Computed values

With r²SCAN+rVV10, we obtain for an unsupported (101) nanosheet comprising 5 cationic layers of m-ZrO₂ (P21/c) (bare) (remark: not checked against measurements; the k-mesh can miss a band edge) an electron affinity (from the bulk band edge, mean of both faces) of 2.32 eV.

Calculations on chlorine adatom on the clean GaAs (110) surface (coverage 0.74 per nm²) with ωB97M-V//r²SCAN+rVV10 (remark: the same calculation in r2SCAN+rVV10 missed its lab check) yield an adsorption energy (negative if bound) of -2.52 eV and an adsorption energy (against half a free Cl2 molecule) of -1.27 eV.

With ωB97M-V/C-PCM//B3LYP-D4, we obtain for the rupture of the Si–N linkage of Si(NH₂)₃-NH₂, a molecular model of silicon nitride, by HF together with H₃PO₄ in aqueous medium (3 further explicit waters, etchant at 1 mol/L, its parts already together, associative path) (remark: this method missed its lab check) a Gibbs energy of the fourth transition state relative to the separated reactants (Si-N breaks, 25 °C) of -92.7 kJ/mol and a Gibbs energy of the product complex relative to the separated reactants (25 °C) of -141.4 kJ/mol.

Calculations on the reaction O-H* + Ta(NMe2)5 → O-Ta(NMe2)4* + HNMe2 (Ta(NMe2)5 = pentakis(dimethylamido)tantalum) on amorphous SiO₂ with 4.1 OH/nm² (1.45 nm² cell, gas at 10 Pa) with transition-state theory on ωB97M-V//r²SCAN+rVV10 (remark: r2SCAN+rVV10 missed its lab check on sticking probabilities; a lower path may exist; one patch of a glass that a learned potential made; the slab has a lower form) yield a Arrhenius activation energy of the reaction from the adsorbed state (250 °C) of 0.02 eV, a log10 of the rate constant of the reaction from the adsorbed state in s⁻¹ (250 °C) of 12.7, a log10 of the reverse rate constant in s⁻¹ (250 °C) of 7.8 and a log10 of the reaction probability per collision (250 °C) of 0.0.

With transition-state theory on r²SCAN+rVV10, we obtain for the reaction SiH2Cl2(g) → SiHCl2* + H* (dissociative adsorption) at the two atoms of one dimer (bare Ge and bare Ge) on clean silicon (001) surface with a 2×1 reconstruction (2.36 nm² cell) (remark: this method missed its lab check on barriers) a log10 of the rate of crossing the barrier in s⁻¹ (from the gas at 1 Torr, per free site, 400 °C) of 0.4, a log10 of the rate of crossing the barrier in s⁻¹ (from the gas at 1 Torr, per free site, 600 °C) of 0.6, a log10 of the rate of crossing the barrier in s⁻¹ (from the gas at 1 Torr, per free site, 800 °C) of 0.8, a log10 of the rate of crossing the barrier in s⁻¹ (from the gas at 1 Torr, per free site, 1000 °C) of 1.0, a log10 of the rate constant of crossing the barrier in s⁻¹ (from the adsorbed state, 400 °C) of 8.3 and a log10 of the rate constant of crossing the barrier in s⁻¹ (from the adsorbed state, 600 °C) of 9.1.

With r²SCAN+rVV10, we obtain for the reaction Hf(NEtMe)4 → Hf(NEtMe)3* + NEtMe* (Hf(NEtMe)4 = tetrakis(ethylmethylamido)hafnium) on clean (111) surface of platinum (1.07 nm² cell) (remark: this method missed its lab check on barriers; crowded by its periodic images; its electronic state is in doubt; the saddle may be that of another motion) an activation barrier (from the adsorbed state) of 0.67 eV and a transition-state energy (relative to the separated reactants) of -3.54 eV.

With optB88-vdW//r²SCAN+rVV10, we obtain for tetrakis(dimethylamido)hafnium adsorbed on a full inhibitor layer of ethanol (bound by EtOH → C2H5O* + ½ H2; 5.9 per nm²), less one molecule per cell, on clean (110) surface of molybdenum (1.54 nm² cell) (remark: not checked against measurements; the reference layer relaxed to a lower form) a molecular adsorption energy (negative if bound) of -0.85 eV.

With r²SCAN + T-matrix and Boltzmann transport, we obtain for a substitutional copper impurity at the carbon site in 4H-SiC (4H polytype, quasi-cubic (k) C site, charge +3, Cu relaxed off the site, no free-carrier scattering, averaged over directions) (remark: this method missed its lab check on dopants that give free carriers; the defect's scattering is probably a little low; may not be converged in the phonon mesh; rough, as it's largely extrapolated to long waves) a lattice thermal conductivity at 300 K (1e21 defects/cm³) of 52.5 W/(m K).

With HSE06 on r²SCAN geometries, we obtain for an O atom (bonded to 1 In, 1 Ga and 1 Zn; 3.43 Å from the defect) at an O vacancy holding one H (charge -1; as H on metal; the missing O was bonded to 3 In; nearest metals In at 1.5 Å, In at 2.2 Å, Ga at 2.5 Å, In at 2.7 Å and In at 3.5 Å) in amorphous 3:1:2 indium-gallium-zinc oxide (remark: such values missed their lab check; a learned potential made the glass; it may ionize in a larger cell; metals trap two of the electrons, and in HSE06 such forms are almost never as stable as charge +1; includes a lasting rearrangement of the glass) a quadrupole coupling C_Q of ¹⁷O of 3.21 MHz.

Calculations on the gas-phase electron–PdF₄ collision process yielding the PdF₃⁺ fragment ion, a neutral F atom and 2 free electrons with CCSD(T)//ωB97X-D3(BJ) (remark: not checked against measurements; a ground state's spin is unsure) yield a thermochemical threshold energy at 0 K of 13.79 eV.

Calculations on the reaction MoO2Cl2 → MoO2Cl* + Cl* at a full inhibitor layer of ethanethiol (bound by EtSH → C2H5S* + ½ H2; 5.0 per nm²) on TiN(100) (clean surface) (1.78 nm² cell) with rev-vdW-DF2//r²SCAN+rVV10 (remark: not checked against measurements; other bonds change too) yield a reaction energy (from the separated reactants to the adsorbed products) of -1.47 eV.

With harmonic transition-state theory on r²SCAN+rVV10//rev-vdW-DF2, we obtain for the elementary step Rh(C₂H₅)F₅* → Rh(C₂H₄)F₅* + H* at the Al/Rh-terminated (110) surface of RhAl (remark: the same calculation in rev-vdW-DF2 missed its lab check on barriers; only an estimate, as no saddle converged; a reactant or product has no intact minimum) a log10 of the backward rate constant in s⁻¹ (300 °C, per site at unit coverages) of 3.9.